Calculated properties

* TMS-functionalized amorphous SiO₂ with 2.1 O-TMS groups/nm² and 2.1 OH groups/nm², etch step (*O)3Si(OSi(CH3)3) + HCl(g) → (*O)2SiCl(OSi(CH3)3) + *OH (HCl breaking the Si-O back bond), Si center with Si-O distances of 1.59, 1.61, 1.65 and 1.65 Å before reaction, 1.65 Å bond cleaved, 1.45 nm² simulation cell: r2SCAN+rVV10 (remark: one patch of a glass that a learned potential made; one site of one small amorphous model) shift in the cell's outward dipole moment in the adsorbed-product state, referenced to the surface before the step 0.05 e Å
* clean Si(111)-2×2 with adatoms, reaction H2O(g) → OH* + H* (dissociative adsorption; OH goes to the Si adatom and H to the Si rest atom) at an adatom and the nearest rest atom (bare Si and bare Si), 1.54 nm² cell: r2SCAN+rVV10 change in the slab's outward dipole per supercell on going from the initial surface to the saddle point 0.30 e Å, Hirshfeld charge on the reacting O atom in the transition state -0.18 e, Hirshfeld charge on the reacting H atom in the transition state 0.05 e, change in the cell's outward dipole (with the products adsorbed, from the surface before the step) 0.19 e Å
* NH₂/H-terminated AlN(101̄0) (one NH₂ per surface Al, one H per surface N), reaction NH2* + H2S → SH* + NH3 (surface group's replacement), computational cell spanning 0.93 nm^2: r2SCAN+rVV10 outward dipole moment change Δμ per cell after the reaction step, relative to the surface before it, excluding any gas-phase product -0.23 e Å
* clean GaN(101̄0) surface, etch step *NH2 + *NH → *N + NH3(g) (NH3 forming from NH2 and a neighbouring NH; once the site has reacted with 3 HF), lateral cell size: 0.99 nm²: r2SCAN+rVV10 μ_⊥(TS) − μ_⊥(initial surface) per cell, positive toward the vacuum -0.11 e Å, vacuum-aligned highest occupied level of the product slab, free of gaseous products -7.65 eV, lowest unoccupied eigenvalue of the reacted slab, referenced to the vacuum level, with no gas-phase products present -5.90 eV, outward surface dipole change per cell from before to after the step, with any gas-phase product removed -0.38 e Å
* clean wurtzite ZnO(101̄0) surface, etch step CH2F2(g) → CH2F (on 1 O and 1 Zn) + F (on 1 Zn) (CH2F2 breaking its C-F bond), lateral cell size: 1.34 nm²: r2SCAN+rVV10 shift in the cell's outward dipole moment in the adsorbed-product state, referenced to the surface before the step -0.22 e Å
* β-Si₃N₄(0001) with 6.0 × 10¹⁴ NH₂/cm² and 6.0 × 10¹⁴ NH/cm², etch step (*N)2SiF2 + HF(g) + MeOH(g) → (*N)SiF3 + *NH + CH3OH(g) (HF breaking the Si-N back bond, with MeOH as the proton's relay; once the site has reacted with 1 HF; the site also has a dative bond to *NH2), lateral cell size: 1.50 nm²: r2SCAN+rVV10 outward surface dipole change per cell from before to after the step, with any gas-phase product removed 0.05 e Å
* (100)-oriented Si₀.₅Ge₀.₅ with a 2×1 surface whose dimer atoms each carry one H, etch step (*Ge)(*GeH)(*Si)Si(OH) + H2O(g) → (*GeH)(*Si)Si(OH)2 + *GeH (H2O breaking the Si-Ge back bond), Si site with initial bond lengths Si–O 1.66 Å, Si–Si 2.36 Å, Si–Ge 2.40 and 2.47 Å, cleavage of the 2.40 Å bond, 1.22 nm² surface cell: r2SCAN+rVV10 (remark: one random arrangement of the alloy) μ_⊥(TS) − μ_⊥(initial surface) per cell, positive toward the vacuum 0.23 e Å, Hirshfeld charge on the reacting Ge atom at the transition state -0.08 e, Hirshfeld charge on the reacting Si atom at the transition state 0.27 e, Hirshfeld charge on the reacting O atom at the transition state -0.14 e, Hirshfeld charge on the reacting H atom at the transition state 0.08 e, shift in the cell's outward dipole moment in the adsorbed-product state, referenced to the surface before the step -0.02 e Å
* 4H-SiC(0001) with hydrogen surface termination, neutral N atom on Si's site, computational cell spanning 0.98 nm^2: r2SCAN+rVV10 change in the cell's outward dipole (with N in the top atomic layer, without that site's H, from the slab with N in the fifth atomic layer) -0.05 e Å